Crystal & Method & Magnetic moment per atom [μB/atom] \\
\hline
alpha-ThSi2-type LaSi$_{2}$ & r²SCAN & 0.00 \\